DFT results

[HISS] O vacancy with added H and OH near the interface of amorphous SiO2 on monolayer MoS2, 1.8 Å deep in a-SiO2, measured from interface 1 (remark: one site in one model; includes a wider rearrangement of the stack; a lower structure may be missing; not checked against measurements): binding energy (positive if bound) relative to a free H atom and a free OH radical (Fermi level at the VBM of monolayer MoS2) = 7.30 eV
[r2SCAN+rVV10] chlorinated m-HfO2(-111) with 2.3 terminal Cl per nm² plus 6.9 bridging Cl per nm², C atom (bonded to H and 2 O) of intact adsorbed HCOOH, adsorption density 0.76 nm⁻²: C–H bond length = 1.09 Å, min. C-O bond distance = 1.22 Å, longest C–O bond = 1.29 Å, z coordinate relative to the highest non-hydrogen atom of the slab without adsorbate = 1.5 Å